Simulation summary

Q: What does DFT (r2SCAN) give for La2Pd17 [R-3m]?
A: The electrons per atom (filled shells, La 5d) is 1.8, the band centre from the Fermi level (filled shells, La 5d) is -2.64 eV, the electrons per atom (filled shells, La 4f) is 0.2, the band centre from the Fermi level (filled shells, La 4f) is -1.91 eV, the electrons per atom (filled shells, Pd 4d) is 9.3 and the band centre from the Fermi level (filled shells, Pd 4d) is -2.53 eV.